At the r2SCAN+rVV10 level, P2 Se1 in No. 12 shows an effective mass of electrons of 0.71 m₀.

At the DFT-r2SCAN level, Fe6 Ni1 Pt5 in No. 71 shows a D(EF) of 0.62 per eV per atom.